We ran r2SCAN+SOC on the (100) surface of Sc2Zn2Sn (P4/mbm) (10.2 Å film) and found that its vacuum work function is 3.51 eV.

When a (101)-oriented Hf$_{4}$NiSn surface (P4/mcc, #124) (8.4 Å film) is calculated with vdW-DF3-opt2, the vacuum work function is 3.98 eV.

When a (11-20)-oriented BaO$_{6}$PdSb surface (P312, #149) (5.3 Å film) is calculated with BLYP, the vacuum work function is 6.45 eV.

We ran HISS on a (110)-oriented Fe$_{2}$Ir surface (C2/m, #12) (7.9 Å film) (remark: doubtful: the run may have ended in a false, metastable or unconverged electronic or spin state) and found that its vacuum work function is 4.06 eV.